Computed values

- gaseous AsMe2(NHtBu), name: (tert-butylamino)dimethylarsine: binary-encounter-Bethe (BEB) theory on Hartree-Fock orbitals with an ωB97M-V threshold (remark: this method missed its lab check) peak total electron-impact ionization cross section 22.7 Å²
- orthorhombic (Pca2_1) ZrO2(111) ferroelectric capacitor with Ru(0001) electrodes at zero bias, 10-cation-plane film, Ru (hcp) strained to match, abrupt contacts, single-domain state, P vs. cubic fluorite: RPBE on r²SCAN+rVV10 geometries (remark: not checked against measurements) out-of-plane electric field in the film (negative if it opposes the polarization) 0.8 MV/cm
- reaction Al(CH3CH(CH2)CH3)3I* → Al(CH3CH(CH2)CH3)2I* + CH3CH(CH2)CH3* on Al/Cu-terminated η2-CuAl(001) (axes b < c < a): RPBE//rev-vdW-DF2 (remark: this method puts whole depositions too far uphill) reaction energy (each species adsorbed separately) -0.60 eV
- an N vacancy with added 2 F near the interface of SiO2 on the polar faces of GaN, 1.3 Å into the GaN from interface 1, the Ga face, (0001), of GaN against SiO2: HSE06 hybrid DFT (remark: one site in one model; the defect moves or rebonds away from this site; includes a wider rearrangement of the stack; not checked against measurements) binding energy (positive if bound) relative to 2 free F atoms (charge 0 before and after) 8.51 eV, binding energy (positive if bound) relative to 2 free F atoms (charge -1 before and after) 9.12 eV, binding energy (positive if bound) relative to 2 free F atoms (Fermi level at the CBM of GaN) 9.12 eV
- monoclinic HfO2, In_Hf–Si_Hf pair, charge -1, atom: In with 7 O at 2.08 to 2.39 Å, part of the defect: r2SCAN meta-GGA Bader charge of In (ground state) 2.00 e
- ordered Hf0.5Zr0.5O2 (Pc, No. 7), C_O–Sc_Hf pair, polar orthorhombic phase, Hf and Zr in alternate (001) planes, charge +2, spin 1/2, on the O site with 1 Hf and 2 Zr at a mean 2.11 Å, about C1 symmetry, nucleus: Zr with 7 O at 2.09 to 2.26 Å, 3.21 Å from the atom with the most spin: HSE06 hybrid DFT (remark: the isotropic part is numerically unsure by about 3 MHz; the isotropic part lacks core polarization) isotropic ⁹¹Zr hyperfine coupling a -16.4 MHz
- breaking of the Si-Si bond in Si(OH)3-SiH2PH2 by HF2⁻ in water (P-doped silicon modelled as a cluster), 3 additional explicit H₂O, etchant at 1 mol L⁻¹, associative reaction path: r²SCAN-D4/SMD//B3LYP-D4 (remark: this method missed its lab check; the change with temperature is unreliable) log10 of the Eyring rate per bond in s⁻¹ (80 °C, 1 mol/L of etchant) 3.6
- 3C-GaP, N_P–V_Ga pair, most stable configuration of each charge state: DD-r²SCAN (remark: not checked against measurements) lowest principal value of the elastic dipole (positive if it expands the crystal) (charge -2, Fermi level at the valence band top) -19.3 eV, middle principal value of the elastic dipole (positive if it expands the crystal) (charge -2, Fermi level at the valence band top) -13.7 eV, highest principal value of the elastic dipole (positive if it expands the crystal) (charge -2, Fermi level at the valence band top) -6.1 eV
- α-cristobalite SiO2(101) surface with 4.9 single silanols/nm², etch step (*O)3SiF + HF(g) → (*O)2SiF2 + *OH (HF breaking the Si-O back bond; biaxially strained by -2%), 1.57 nm² surface cell: r²SCAN+rVV10 Si-F distance at the transition state (a bond that the reaction forms) 1.87 Å, O-H distance at the transition state (a bond that the reaction forms) 1.11 Å, F-H distance at the transition state (a bond that the reaction breaks) 1.27 Å, Si-O distance at the transition state (a bond that the reaction breaks) 1.76 Å, lower bound on the transition state's imaginary frequency 555 cm-1
- substitutional Zr at a lattice site 0.7 Å below the stepped Rh(211) surface: RPBE on rescaled rev-vdW-DF2 geometries (remark: the same calculation in rev-vdW-DF2 missed its lab check on pure metals) substitution energy (Zr taken from solid Zr, Rh returned to solid Rh) -2.58 eV, segregation energy (from the like site 4.5 Å deep, negative if this site is favored) -0.65 eV
- amorphous In-Zn-O with In:Zn = 1:5, Zn atom (bonded to 3 O; to 4 O without the defect; 3.11 Å from the defect) at an O vacancy holding one H (charge +1; as H on metal; the missing O was bonded to 4 Zn; nearest metals Zn at 1.9 Å, Zn at 2.0 Å, Zn at 2.1 Å, Zn at 2.1 Å and Zn at 3.5 Å): r2SCAN meta-GGA (remark: such values missed their lab check; a learned potential made the glass) quadrupole coupling C_Q of ⁶⁷Zn 56.8 MHz, field-gradient asymmetry η 0.15
- CuAl2 (I4/mcm), Y on Cu's site: r2SCAN meta-GGA (remark: not checked against measurements) solution energy (against bulk Y and bulk Cu) 2.54 eV
- h-BN (P63/mmc), Be on B's site next to C on B's site, at the measured lattice, charge 0, Cs symmetry, local vibrational mode: the only one: r2SCAN meta-GGA (remark: may lie within the host's longitudinal optical band) harmonic wavenumber 1563 cm-1
- amorphous InGaZnO_x (In/Ga/Zn molar ratio 1/3/2), Ga atom (bonded to 5 O; 3.81 Å from the defect) at interstitial H (charge -1; as a hydroxyl; nearest metals Zn at 2.4 Å, Ga at 2.4 Å, In at 2.7 Å, Zn at 2.8 Å and Zn at 2.8 Å): LAK on r²SCAN geometries (remark: such values missed their lab check; a learned potential made the glass; metals trap two of the electrons, and in HSE06 such forms are almost never as stable as charge +1; the sign means little, as η is near 1) quadrupole coupling C_Q of ⁷¹Ga -9.6 MHz
- transition state of the gas-phase ligand exchange Mo((CH3)3CN)2Cl2 + Si2H6 → MoH((CH3)3CN)2Cl + SiH3SiH2Cl, on the S = 0 spin surface: ωB97X-D3(BJ) Mo-Cl distance (breaking bond) 2.53 Å, Mo-Cl Mayer bond order (breaking bond) 0.51, Si-H distance (breaking bond) 1.68 Å, Si-H Mayer bond order (breaking bond) 0.44, Mo-H distance (forming bond) 1.78 Å, Mo-H Mayer bond order (forming bond) 0.41
- gaseous MoO(NMe2)2, name: bis(dimethylamido)oxomolybdenum: G0W0@ωB97X-D3(BJ)//ωB97X-D3(BJ) (remark: not checked against measurements) binding energy of occupied level 7 (counted from the highest, with levels of like energy grouped) 12.4 eV, binding energy of occupied level 8 (counted from the highest, with levels of like energy grouped) 13.2 eV, binding energy of occupied level 9 (counted from the highest, with levels of like energy grouped) 13.2 eV, binding energy of occupied level 10 (counted from the highest, with levels of like energy grouped) 13.7 eV, binding energy of occupied level 11 (counted from the highest, with levels of like energy grouped) 14.2 eV, binding energy of occupied level 12 (counted from the highest, with levels of like energy grouped) 15.6 eV
- amorphous InGaZnO_x (In/Ga/Zn molar ratio 2/1/1), In atom (bonded to 5 O at 2.05 to 2.16 Å), melt-quench model no. 8, without defects: HSE06 on r²SCAN geometries (remark: such values missed their lab check, which had only other elements; a learned potential made the glass) quadrupole coupling C_Q of ¹¹⁵In 211 MHz
- hydroxyl-terminated α-Al2O3(0001) at a bridging OH coverage of 15.3 nm⁻², O atom (in C4H10AlO4; bonded to C and O; accepting an H bond from O) of the adsorbed product of the step O-AlMe(OiPr)* + O3 → O-Al(OiPr)(OOOMe)* (earlier: AlMe2(OiPr) monomer binds at O-H and loses Me as CH4), θ = 0.73 nm⁻²: r²SCAN+rVV10 (remark: the product may have lower forms) bond length O-C 1.42 Å, bond length O-O 1.47 Å, hydrogen-bond length from H to its acceptor (accepted from O) 2.00 Å, height above the adsorbate-free surface's top heavy atom 2.5 Å
- (10-10) LaCl3 surface, reaction La(acnac)* + Cl* + Hacnac(g) → La(acnac)2* + HCl(g) (acnac = 4-iminopent-2-en-2-olate) at a top La atom (originally bonded to 8 Cl), 1.96 nm² surface cell: ωB97M-V//r²SCAN+rVV10 (remark: not checked against measurements) reaction energy of the ligand's uptake -0.09 eV
- first TS of aqueous H2O2-mediated In-P bond oxidation in the InP model cluster In(OH)2(H2O)-PH2, 4 further explicit waters, etchant at 1 mol/L, multistep oxidation; at this point: P-O forms, O-O breaks and 2 H transfers: ωB97M-V/SMD//B3LYP-D4 (remark: probably too high, as this functional overestimates saddles with a long O-O bond) In-P Wiberg bond order (bond to the leaving group) 0.81, intrinsic atomic orbital charge on the central In 1.36 e, intrinsic atomic orbital charge on the leaving P -0.07 e
- bare anatase TiO2(101), recoil ejection of O from the surface, kick 25° from the outward normal at a random open azimuth to the O atom, which has 2 O-Ti bonds to the surface and is outermost, 1.16 nm² cell at 0 K, one trajectory after a recoil of 9.531 eV: r²SCAN molecular dynamics magnetic moment within the O's atomic spheres (at 6.16 fs) 0.00 μB, magnetic moment within the O's atomic spheres (at 12.83 fs) 0.81 μB, magnetic moment within the O's atomic spheres (at 23.12 fs) 1.01 μB, magnetic moment within the O's atomic spheres (at 34.39 fs) 1.17 μB, magnetic moment within the O's atomic spheres (at 51.13 fs) 1.29 μB
- sphalerite-type Al0.75Sc0.25N with Zn and Zr occupying 8.33% and 8.33% of the cation sublattice, respectively, fully relaxed Al28Sc12Zr4Zn4N48 supercell, one special quasi-random structure: HSE06 on r²SCAN+rVV10 geometries (remark: this method missed its lab check) calculated band gap (counting any defect levels) 3.02 eV
- Ti diffusion along the Σ7 (0001) twist grain boundary in hcp Ru: RPBE (remark: the same calculation in r2SCAN missed its lab check) activation energy including any defect formation (along [3-1-20]) 3.15 eV, activation energy including any defect formation (along [-15-40]) 3.15 eV, activation energy in the easiest direction minus the bulk's -1.58 eV, activation energy in the easiest direction minus the bulk's, plus the segregation energy -1.92 eV
- AlNi (Pm-3m, No. 221), one He atom captured by the Ni monovacancy, He surrounded by 8 Al and 6 Ni, including the cost of creating the vacancy, relative to gas-phase He and pure elemental Ni: PBEsol on rescaled r²SCAN geometries (remark: not checked against measurements) solution energy (without zero-point energy) 2.87 eV, solution energy (with zero-point energy from r2SCAN) 2.96 eV